Computed values

Compound & Theory & Remark & Result \\
\hline
Te substituting for S in free-standing monolayer 2H-MoS$_2$ & r2SCAN+rVV10 & not checked against measurements & formation energy when neutral (from solid Te and α-S) 1.13 eV \\
(Mn_WV_S) pair in suspended monolayer 2H-WS$_2$ & hybrid DFT (HSE06) & a hybrid suits the metal reservoir poorly; a lower bound, as the guest's own compounds aren't counted; not checked against measurements & formation energy when neutral (W-rich, with Mn from α-Mn) 3.29 eV; formation energy when neutral (S-rich, with Mn from α-Mn) 1.92 eV \\